DFT results

r2SCAN run on rhombohedral Ba3Bi(BO3)3 (R-3) finished: shear elastic modulus = 34.9 GPa, Young's modulus = 90.5 GPa, Poisson's coefficient ν = 0.30, ρ_calc = 5.64 g/cm^3, K = 73.0 GPa, elastic anisotropy (universal index) = 0.48
r2SCAN run on orthorhombic LaAgIn (Imm2) finished: shear elastic modulus = 26.7 GPa, Young's modulus = 69.7 GPa, Poisson's coefficient ν = 0.31, ρ_calc = 7.57 g/cm^3, K = 59.0 GPa, elastic anisotropy (universal index) = 0.47